{"compound": "Mg3PdAl", "space_group": "Pmmn", "method": "optB88-vdW", "density of states N(E) averaged over approximately EF ± 0.4 eV [states/eV per atom]": 0.368}
{"compound": "Sn6PbGeSi4", "space_group": "C222", "method": "PBEsol+D3", "remark": "doubtful: it includes the strain energy of another functional's geometry", "formation energy per atom [eV atom⁻¹]": 0.15}
{"compound": "NiCuAl", "space_group": "Cmcm", "system": "(001) face, 3.8 Å thick film", "method": "r²SCAN", "WF [eV]": 4.73}
{"compound": "La4AgZn2Al", "space_group": "C2/m", "method": "PET-OMAD-S (machine-learned potential)", "remark": "doubtful: it relaxed to a cell whose proportions differ from the given one's by over 8%", "atomic volume [Å³/atom]": 25.5}
{"compound": "IrB", "space_group": "P4/nmm", "system": "(100) face, 8.5 Å thick film", "method": "HISS", "remark": "doubtful: it includes the strain energy of another functional's geometry", "surface energy [J m-2]": 2.82}
{"compound": "Ag2CdSiTe4", "space_group": "I-42m", "method": "HSE06", "computed band gap Eg [eV]": 1.14}
{"compound": "Hf3SiO8", "space_group": "Immm", "method": "r²SCAN", "computed band gap Eg [eV]": 3.35}
{"compound": "BaB6", "space_group": "Pm-3m", "system": "(110) face, 15.0 Å thick film", "method": "PBEsol", "average nearest-neighbor distance ⟨dNN⟩ [Å]": 1.905, "separation of the film's two opposite outermost atomic planes [Å]": 13.63, "closest atom–atom distance [Å]": 1.596}
{"compound": "Co2NiCu3", "space_group": "P3m1", "system": "Fe_{Cu} (site 1 of 6), with 16.7% iron", "method": "r2SCAN+rVV10", "density of states N(E) averaged over approximately EF ± 0.4 eV [states/eV per atom]": 0.738, "degree of spin polarisation around EF [%]": -57.70, "total magnetic moment per cell [μB]": 11.24, "highest spin magnetic moment among all atomic sites [μB]": 2.827}
{"compound": "Sr3CaGe2S8", "space_group": "C2", "method": "PET-OMat-S (machine-learned potential)", "bulk modulus B0 [GPa]": 41}
{"compound": "Li5CuO4", "space_group": "C2/m", "system": "Li_{Cu}^{0}, 40-atom cell, chemical potentials of the pure elements", "method": "PBEsol", "ΔEf [eV]": 1.06}
{"compound": "Pb4SeTe3", "space_group": "Pmmm", "system": "Bi_{Pb} (site 2 of 3), 1 out of 16", "method": "r2SCAN+SOC", "remark": "doubtful: it includes the strain energy of another functional's geometry", "substitution energy E_sub [eV]": 0.51}
{"compound": "K2PdF3Cl", "space_group": "Amm2", "system": "In_{Pd}, 1 out of 4", "method": "PET-OMat-S+D3(BJ) (machine-learned potential)", "substitution energy E_sub [eV]": -2.20}
{"compound": "Li2PbF6", "space_group": "P-31m", "system": "(11-20) face, 7.6 Å thick film", "method": "r²SCAN", "remark": "doubtful: it includes the strain energy of another functional's geometry", "surface energy [J m-2]": 0.93}
{"compound": "CrIr3", "space_group": "Pm-3m", "system": "(111) face, 6.5 Å thick film", "method": "r²SCAN", "density of states N(E) averaged over approximately EF ± 0.2 eV [states/eV per atom]": 1.085, "highest spin magnetic moment among all atomic sites [μB]": 3.182}
{"compound": "Mg2VO4", "space_group": "Fd-3m", "system": "Hf substituting for V, 1 in 4", "method": "PBEsol", "unit-cell parameter a [Å]": 8.399, "⟨dNN⟩ (dopant site, 4-fold coordination) [Å]": 1.956, "atomic volume change ΔΩ/Ω0 [%]": 2.619}
{"compound": "Hf2Nb2TiC5", "space_group": "R3m", "system": "Zr_{Ti}, 1 out of 4", "method": "r²SCAN", "substitution energy E_sub [eV]": 0.08}
{"compound": "Ni5Co2Cu4", "space_group": "Cm", "method": "EAM (force field)", "Hill-averaged shear modulus GH [GPa]": 74.32, "Young's modulus E in the Hill approximation [GPa]": 192.8, "highest Γ-point phonon frequency of the simulation cell [1/cm]": 291.6, "excess enthalpy over a mechanical mixture of C2/m Ni5Cu6 and C2/m Ni5Co6 [meV/atom]": 5.468, "VRH Poisson's ratio": 0.297, "polycrystalline longitudinal sound velocity [km/s]": 5.368}
{"compound": "Fe2CoPt", "space_group": "I-4m2", "system": "Co_{Pt}^{0}, supercell size: 36 atoms", "method": "r2SCAN+rVV10", "density of states N(E) averaged over approximately EF ± 0.4 eV [states/eV per atom]": 0.721, "degree of spin polarisation around EF [%]": -64.06, "total magnetic moment per cell [μB]": 75.25, "highest spin magnetic moment among all atomic sites [μB]": 3.130}
{"compound": "AsS2", "space_group": "P21", "method": "vdW-DF3-opt1", "computed widest gap in the density of states around EF [eV]": 0.990, "computed energy of the lowest unoccupied state relative to the highest occupied state [eV]": 0.990}
{"compound": "CrAl12", "system": "(001) film, about 8 Å thick", "method": "HSE06", "remark": "doubtful", "density of states N(E) averaged over approximately EF ± 0.2 eV [states/eV per atom]": 0.309}
{"compound": "YSc2N3", "space_group": "Pmmn", "system": "C substituting for N (next to 4 Sc and 2 Y), 8.33% C", "method": "LDA", "computed energy of the lowest unoccupied state relative to the highest occupied state [eV]": 0.000}
{"compound": "MgTiF6", "space_group": "R-3", "system": "Zr_{Ti}, 1 out of 4", "method": "HSE06", "remark": "doubtful: it includes the strain energy of another functional's geometry", "substitution energy E_sub [eV]": -1.48}
{"compound": "Cu5In", "space_group": "P-62m", "system": "(10-10) surface, 11.9 Å film", "method": "SG4", "remark": "doubtful: it includes the strain energy of another functional's geometry", "surface energy [J m-2]": 1.77}
{"compound": "Ga2Ti2O7", "space_group": "P21/c", "system": "Va_{O}^{0} (site 1 of 4), 44-atom cell, chemical potentials of the pure elements", "method": "r²SCAN", "remark": "doubtful: it includes the strain energy of another functional's geometry", "ΔEf [eV]": 5.65}
{"compound": "V2PdAgS4", "space_group": "P-3m1", "system": "(11-20) surface, 7.8 Å film", "method": "r2SCAN+rVV10", "net magnetization [μB per atom]": 0.40}
{"compound": "CrAu8Ag2", "space_group": "P-1", "method": "OFR2", "remark": "not the ground state; doubtful: it includes the strain energy of another functional's geometry", "formation energy per atom [eV atom⁻¹]": -0.01}
{"compound": "MoCu3Se4", "space_group": "P-43m", "system": "Cl_{Se}, 1 out of 16", "method": "r²SCAN", "substitution energy E_sub [eV]": 0.70}
{"compound": "Mg2RhIn", "space_group": "Cmcm", "method": "PBEsol", "formation energy per atom [eV atom⁻¹]": -0.34}
{"compound": "TaMnCo2", "space_group": "Fm-3m", "method": "PBEsol+DMFT", "max. long-lived d moment (PM state) [μB]": 3.533, "maximum equal-time d-shell moment [μB]": 3.696}
{"compound": "YScAgIn", "space_group": "F-43m", "system": "Y_{In}^{0}, supercell size: 32 atoms", "method": "r2SCAN+SOC", "density of states N(E) averaged over approximately EF ± 0.4 eV [states/eV per atom]": 0.902}
{"compound": "AsSe2", "space_group": "C2", "method": "HSE06+D3", "atomic volume [Å³/atom]": 27.6}